the reactant complex of the gas-phase abstraction Ni(dmap)2 + H → Ni(CH3N(CH3)CH2CH(CH2)O)(dmap) + H2, doublet; dmap: 1-dimethylamino-2-propoxide / ωB97X-D3(BJ) / entropy at 298 K and 1 bar relative to the separated reactants -90.9 J/(mol K) / Ni-H distance (additional bond between the two reactants) 1.44 Å / Ni-H Mayer bond order (additional bond between the two reactants) 0.91 / total Hirshfeld charge on the first reactant's atoms 0.03 e / net spin population on the first reactant's atoms 0.96
amorphous InGaZnO4, O atom (bonded to 3 In and 1 Ga; 2.65 Å from the defect) at an O vacancy holding one H (charge +1; as H on metal; the missing O was bonded to 2 In and 1 Zn; nearest metals In at 2.0 Å, In at 2.2 Å, Zn at 2.6 Å, Ga at 3.4 Å and Ga at 3.6 Å) / r²SCAN (remark: not checked against measurements; a learned potential made the glass; includes a lasting rearrangement of the glass; without the cell's charged background, about 0.2 eV higher per unit of positive charge; with the core hole its sign may differ) / initial-state O 1s binding-energy shift (relative to its element's mean in the defect-free film) 0.25 eV / initial-state O 1s binding-energy shift (relative to the same atom without the defect) 0.13 eV
Ge (space group Fd-3m), substitutional Se on the Ge site at the (111) intrinsic stacking fault, charge q = 0, vs. the same site in the bulk crystal / r2SCAN (VASP) (remark: not checked against measurements; the reference site may not be converged) / site energy (0.4 Å from the fault's middle, in hexagonal stacking) -0.306 eV / site energy (2.9 Å from the fault's middle, in hexagonal stacking) -0.057 eV / site energy (3.7 Å from the fault's middle, in cubic stacking) -0.187 eV / site energy (10.3 Å from the fault's middle, in cubic stacking) -0.031 eV
amorphous In-Ga-Zn-O (In:Ga:Zn = 1:4:1), O atom (bonded to 2 In and 1 Ga; to 2 In and 2 Ga without the defect; 2.41 Å from the defect) at an O vacancy holding one H (charge +1; as H on metal; the missing O was bonded to 1 In and 2 Ga; nearest metals Ga at 1.7 Å, Ga at 1.9 Å, In at 2.2 Å, Ga at 3.4 Å and In at 3.4 Å) / r²SCAN (remark: not checked against measurements; a learned potential made the glass; without the cell's charged background, about 0.2 eV higher per unit of positive charge; with the core hole its sign may differ) / initial-state O 1s binding-energy shift (relative to its element's mean in the defect-free film) 0.15 eV / initial-state O 1s binding-energy shift (relative to the same atom without the defect) 0.28 eV
clean Ru(0001) surface, reaction Ru(tmm)(CO)3 → C7H5O3Ru* + H* (by C-H scission; Ru(tmm)(CO)3 = tricarbonyl(trimethylenemethane)ruthenium) at a full inhibitor layer of butylphosphonic acid (bound by BuPO3H2 → PC4H10O3* + ½ H2; 5.7 per nm²), less one molecule per cell,, in-plane cell area 1.57 nm², pressure of the gas 10 Pa / transition-state theory on optB88-vdW//r2SCAN+rVV10 (remark: not checked against measurements; assumes that the H is carried off; from a constrained structure, not a true saddle; the reference layer relaxed to a lower form; the top may be a constrained point on the way into the layer; with estimated vibrations) / log10 of the net rate per site in s⁻¹, ignoring competing reactions (150 °C) -21.1 / log10 of the net rate per site in s⁻¹, ignoring competing reactions (250 °C) -17.3 / log10 of the net rate per site in s⁻¹, ignoring competing reactions (350 °C) -14.7
Al7BN8 (space group Cm), C atom occupying a B lattice site (C_B), alloy with ordered site occupancies / r2SCAN with HSE06 band edges (remark: the host's gap may be too narrow; this method missed its lab check) / transition level above valence band (+1/0) 3.10 eV / transition level below conduction band (+1/0) 1.99 eV / transition level above valence band (0/-1) 4.01 eV / transition level below conduction band (0/-1) 1.07 eV
clean (111)-oriented CoSi2 surface terminating in a silicon–cobalt–silicon triple layer, etch step NF3(g) → F (on 1 Si) + NF2 (near the surface, with no covalent bond to it) (NF3 breaking its N-F bond), surface area of 1.10 nm² per cell / transition-state theory on r2SCAN+rVV10 (remark: not checked against measurements; the path was followed in a higher electronic state) / log10 of the rate of crossing the barrier in s⁻¹ (from the gas at 1 Torr, per free site, 25 °C) 0.5 / log10 of the rate of crossing the barrier in s⁻¹ (from the gas at 1 Torr, per free site, 250 °C) 1.8 / log10 of the rate of crossing the barrier in s⁻¹ (from the gas at 1 Torr, per free site, 600 °C) 2.6 / log10 of the rate constant of crossing the barrier in s⁻¹ (from the adsorbed state, 25 °C) 8.5 / log10 of the rate constant of crossing the barrier in s⁻¹ (from the adsorbed state, 250 °C) 10.4
Si (space group Fd-3m), 30° Shockley partials, Burgers vector 1/6⟨112⟩, line along ⟨110⟩, glide plane (111), core structure: glide set, with its core atoms paired along the line, dipole array with cores 18 Å apart / r²SCAN (remark: not checked against measurements; depends a little on where the elastic correction puts the line) / core energy (core radius b) 0.091 eV/Å
oxygen vacancy near the a-ZrO2/a-Al2O3 interface, 4.2 Å from interface 1 in a-ZrO2, coordinated by 3 Zr / HSE06 (remark: one site in one model; the glass itself may hold the carrier; this method missed its lab check; includes rebonding) / vertical level above valence band of amorphous ZrO2 (charge -1 to 0) 3.60 eV / relaxation energy after the vertical transition (charge -1 to 0) 1.12 eV / mass-weighted displacement ΔQ between the charge states (0/-1) 16.3 amu^½ Å
cubic Y2O3 (space group Ia-3), vacancy of Y, charge -2, spin 1/2, on the Y site with 6 O at a mean 2.28 Å, about C1 symmetry, nucleus: Y with 6 O at 2.11 to 2.41 Å, 2.41 Å from the atom with the most spin / HSE06 (remark: this charge is never the stable one; the isotropic part lacks core polarization) / isotropic ⁸⁹Y hyperfine coupling a 5.30 MHz / axial ⁸⁹Y hyperfine coupling b (A∥ = a + 2b) -0.68 MHz
formation of adsorbed EtCp and SiI from adsorbed cyclo[C(CH2CH3)(SiI)CHCHCHCH] on nickel-terminated delta-Ni2Si(100) (axis convention b < a < c) / harmonic transition-state theory on optB88-vdW//rev-vdW-DF2 (remark: the same calculation in rev-vdW-DF2 missed its lab check on barriers; a bond is so stretched that an adsorbate may be little more than its pieces; only an estimate, as no saddle converged) / log10 of the backward rate constant in s⁻¹ (300 °C, per site at unit coverages) 3.0
wurtzite Al0.67Sc0.33N doped with 8.33% B on the cation sites, fully relaxed, one Al28Sc16B4N48 SQS, uniform switching through the layered hexagonal (P6_3/mmc) structure / PBEsol (remark: not checked against measurements) / switching barrier 93.5 meV per formula unit / energy of the reversed state relative to the start, with the dopants left in place 19.4 meV per formula unit
α-cristobalite SiO2(101) with 4.9 Q³ silanols/nm², O atom (in Cl2HMoO2; bonded to Mo) of the adsorbed product of the step O-MoOCl3* + H2O → O-MoOCl2(OH)* + HCl (earlier: MoOCl4 binds at O-H and loses Cl as HCl), adsorbed at an areal density of 0.61/nm² / PBEsol ΔSCF on r2SCAN+rVV10 geometries (remark: not checked against measurements; the product may have lower forms) / core-level O 1s binding-energy shift (relative to O bonded to Mo in gaseous MoOCl4) -1.48 eV
fluorine substituting for oxygen in amorphous Ga2O3, at the position of a host O atom formerly bound to Ga (1.85 Å), Ga (1.85 Å) and Ga (1.96 Å) / DD-PBE0 (remark: a learned potential made the glass; not checked against measurements; one site in one model; the ion has left its site, so it's more like an interstitial near a neutral vacancy) / transition level below conduction band (+1/-1) 0.59 eV
NiSi2 thermal ALD (substrate: Si-terminated NiSi2(111), first pulse: Ni(tmeda)Cl2, second pulse: SiH3CH3), doses: 10 Pa for 2 s then 100 Pa for 10 s, with 5 s purges, tmeda: tetramethylethylenediamine / a mean-field microkinetic model on r2SCAN+rVV10//rev-vdW-DF2 (worse than guessing on published processes) (remark: this model missed its lab check; growth from the precursor alone may be false; the model has no sink for the precursor's carbon, so any that stays limits growth; some by-products' volatility is assumed; the precursor may be bound too weakly, as this method favours another spin; saturation is unsure, as dense layers rebuild the surface; self-limited growth; the amount may depend on the film's assumed reach) / net Ni growth per cycle (400 °C) 12 atoms/nm² / net Si growth per cycle (400 °C) 24 atoms/nm²
the first transition state in the aqueous cleavage of the Sn-O bond of Sn(OH)3-OSn(OH)3 (a cluster model of SnO2) by two HF, 3 further explicit waters, etchant at 1 mol/L, its parts already together, a path on which the metal first binds the new group; at this point: Sn-F forms and H transfer / B3LYP-D4/C-PCM / Sn-O distance (bond to the leaving group) 2.166 Å / magnitude of the imaginary frequency 65 cm-1 / Sn-F distance (forming bond) 3.140 Å / angle between the forming bond and the bond to the leaving group 77 degrees